According to r2SCAN+U, NiWSiO6 (space group P1) has a ρ_calc of 5.88 g/cm^3 and a formation energy ΔEcp relative to the most competing phases of 27 meV/atom. According to r2SCAN+rVV10, BiNbSe4 (space group P21/c) has a ρ_calc of 6.36 g/cm^3, a formation energy ΔEcp relative to the most competing phases of 67 meV/atom and a cohesive energy of 3.99 eV/atom. At the r²SCAN level, CuAuGe (space group Pmm2) shows a ρ_calc of 10.58 g/cm^3, a formation energy ΔEcp relative to the most competing phases of 86 meV/atom, a cohesive energy of 3.68 eV/atom and a density of states at the Fermi level of 0.27 per eV per atom. At the r2SCAN+rVV10 level, NiAs-type CoAs shows a ρ_calc of 8.30 g/cm^3, a cohesive energy of 4.22 eV/atom and a density of states at the Fermi level of 0.493 per eV per atom. Experimentally, CoAs (modderite, Pnma) has a density of 8.28 g/cm³. According to r²SCAN, Lu2HSe (space group P4/nmm) has a ρ_calc of 9.38 g/cm^3, a formation energy ΔEcp relative to the most competing phases of 88 meV/atom, a cohesive energy of 4.48 eV/atom and a density of states at the Fermi level of 0.38 per eV per atom. At the r²SCAN level, Ba2SrFeN3 (space group #169) shows a ρ_calc of 5.08 g/cm^3, a formation energy ΔEcp relative to the most competing phases of 13 meV/atom and a cohesive energy of 4.31 eV/atom. According to r²SCAN, CuIrO3 (space group #10) has a ρ_calc of 9.16 g/cm^3, a formation energy ΔEcp relative to the most competing phases of 58 meV/atom, a cohesive energy of 4.73 eV/atom and a density of states at the Fermi level of 0.30 per eV per atom. At the r²SCAN level, WN2 (space group #14) (spin-unpolarized) shows a ρ_calc of 11.48 g/cm^3 and a cohesive energy of 6.18 eV/atom. Experiment gives WN2 (hexagonal) a density of 7.7 g/cm³. According to r²SCAN, Ta2RhZn (space group #123) has a ρ_calc of 13.88 g/cm^3, a formation energy ΔEcp relative to the most competing phases of 64 meV/atom, a cohesive energy of 6.03 eV/atom and a density of states at the Fermi level of 0.56 per eV per atom. According to r²SCAN, KCoO2 (space group P1) has a ρ_calc of 3.20 g/cm^3, a formation energy ΔEcp relative to the most competing phases of 111 meV/atom and a cohesive energy of 4.18 eV/atom. Measurements on KCoO2 (tetragonal, P4/nmm) find a density of 3.65 g/cm³ (powder, directly measured, not X-ray density). According to r2SCAN+rVV10, AgMoPO4F2 (space group #2) has a ρ_calc of 4.74 g/cm^3, a formation energy ΔEcp relative to the most competing phases of 43 meV/atom, a cohesive energy of 4.99 eV/atom and a density of states at the Fermi level of 0.03 per eV per atom. According to r²SCAN, Zn3WO6 (space group #5) has a ρ_calc of 6.85 g/cm^3, a formation energy ΔEcp relative to the most competing phases of 50 meV/atom and a cohesive energy of 4.83 eV/atom. At the r2SCAN+rVV10 level, ZnPtS2 (space group #148) shows a ρ_calc of 7.48 g/cm^3, a formation energy ΔEcp relative to the most competing phases of 307 meV/atom and a cohesive energy of 3.93 eV/atom. At the r²SCAN level, RaAg2Au4 (space group Pmc21) shows a ρ_calc of 13.11 g/cm^3, a formation energy ΔEcp relative to the most competing phases of 24 meV/atom, a cohesive energy of 3.33 eV/atom and a density of states at the Fermi level of 0.33 per eV per atom. At the r2SCAN+U level, LiNiPO4 (space group #9) shows a ρ_calc of 3.75 g/cm^3. According to r²SCAN, Cu2Be2O5 (space group P21) has a ρ_calc of 4.64 g/cm^3, a formation energy ΔEcp relative to the most competing phases of 106 meV/atom, a cohesive energy of 4.85 eV/atom and a density of states at the Fermi level of 0.18 per eV per atom. At the r²SCAN level, PBrO4 (space group #82) shows a ρ_calc of 3.83 g/cm^3, a formation energy ΔEcp relative to the most competing phases of 190 meV/atom and a cohesive energy of 3.73 eV/atom. At the r²SCAN level, Bi2O3 (space group #146) shows a ρ_calc of 7.42 g/cm^3 and a cohesive energy of 3.74 eV/atom. In experiments on Bi2O3 (P21/c), the cohesive energy is 3.61 eV per atom (heats of formation). In experiments on Bi2O3 (α (bismite), P21/c), the density is 9.371 g/cm³ (298 K, X-ray density). At the r²SCAN level, Mn2Pd2B (space group #123) shows a ρ_calc of 8.13 g/cm^3, a formation energy ΔEcp relative to the most competing phases of 394 meV/atom, a cohesive energy of 4.26 eV/atom and a density of states at the Fermi level of 0.55 per eV per atom. According to r2SCAN+U, CuFeRu2O6 (space group #12) has a ρ_calc of 6.33 g/cm^3, a formation energy ΔEcp relative to the most competing phases of 31 meV/atom and a density of states at the Fermi level of 0.23 per eV per atom. According to r²SCAN, Ca2C (space group Fm-3m) has a ρ_calc of 2.50 g/cm^3 and a cohesive energy of 3.70 eV/atom. According to r²SCAN, Ba2InF7 (space group #15) has a ρ_calc of 5.26 g/cm^3, a formation energy ΔEcp relative to the most competing phases of 54 meV/atom and a cohesive energy of 4.90 eV/atom. At the r²SCAN level, Ba5C2F2 (space group #12) shows a ρ_calc of 4.15 g/cm^3, a cohesive energy of 4.33 eV/atom and a density of states at the Fermi level of 0.33 per eV per atom. At the r2SCAN+U level, LiNi2Fe3O4(BO3)2 (space group #55) shows a ρ_calc of 4.61 g/cm^3 and a formation energy ΔEcp relative to the most competing phases of 57 meV/atom.